compound	case	functional	remark	activation barrier [eV]	barrier for the back reaction of the adsorbed products [eV]	overall energy barrier including desorption (largest rise from any state to a later one) [eV]
amorphous SiO2 with 4.1 OH per nm²	reaction O-H* + O-Sn(NMe2)3* → (O)2Sn(NMe2)2* + HNMe2 (later ligand exchange; following O-H* + Sn(NMe2)4 → O-Sn(NMe2)3* + HNMe2; the grafted Sn is bonded to one O of the surface), 1.45 nm² cell	ωB97M-V//r²SCAN+rVV10 with a CCSD(T) cluster correction	r2SCAN+rVV10 missed its lab check on barriers; one patch of a glass that a learned potential made	0.51	0.97	0.91